According to DFT-PBEsol, Pb3GeSe4 [R-3m] has a density of 7.893 g/cc, a ⟨d_NN⟩ of 2.961 Å, a lattice parameter a of 4.207 Å, a lattice constant c of 41.60 Å and an average Ge-site bond length (6 nearest neighbors) of 2.842 Å.
According to DFT-r2SCAN, PtIrMo4Nb2 [Pm, #6] has a density of 12.42 g/cc, a ⟨d_NN⟩ of 2.564 Å, a lattice parameter a of 5.040 Å, a b lattice parameter of 5.025 Å, a lattice constant c of 5.052 Å and a β (conventional cell) of 90.48 deg.
At the DFT-r2SCAN level, Mo2LaB2N [I4/mmm, #139] shows a density of 7.446 g/cc, a ⟨d_NN⟩ of 1.957 Å, a lattice parameter a of 3.706 Å, a lattice constant c of 11.90 Å and an average Mo-site bond length (4 nearest neighbors) of 2.411 Å.
According to DFT-r2SCAN, Ag3Zn [Pm-3m, #221] has a density of 9.790 g/cc, a ⟨d_NN⟩ of 2.857 Å, a lattice parameter a of 4.041 Å and an average Zn-site bond length (12 nearest neighbors) of 2.857 Å.